Calculated properties

We ran optB86b-vdW on CaPdGa2Ge (I4mm) (remark: doubtful: it includes the strain energy of another functional's geometry) and found that its formation energy is -0.62 eV/atom.
We ran MACE-MPA-0 (machine-learned potential) on Ti6RhPd (No. 200) and found that its formation energy is -0.39 eV/atom.
When NiAg5In4 (C2/m) (+2.4% biaxial strain in the (001) plane, other dimensions held) is calculated with DFT-HSE06, the calculated energy gap is 0.00 eV.
We ran DFT-HSE06 on MgBeSi2As4 (I-4) (-1% biaxial strain in the (001) plane) and found that its unit-cell parameter a is 5.510 angstrom, its unit cell dimension c is 10.97 angstrom, its density is 3.880 g/cm^3, its average nearest-neighbor distance is 2.337 angstrom, its minimum first-shell coordination distance d_min of Mg is 2.531 angstrom and its longest Mg–X distance (X = first-shell neighbor) is 2.531 angstrom.